DFT results

Se on O's site in monoclinic HfO2 (P21/c) (charge -1, spin 1/2, on the O site with 3 Hf at a mean 2.08 Å, about C1 symmetry, nucleus: Hf with 7 O at 2.05 to 2.27 Å, 3.09 Å from the atom with the most spin) was studied in HSE06 (remark: hardly checked against measurements for such a metal; the orbital term is left out, and may be large; the isotropic part lacks core polarization), where its ¹⁷⁷Hf principal hyperfine coupling constant (smallest in magnitude) equals -10.2 MHz, its intermediate-magnitude principal value of the ¹⁷⁷Hf hyperfine tensor equals -25.6 MHz and its hafnium-177 hyperfine interaction tensor eigenvalue farthest from zero equals -30.7 MHz.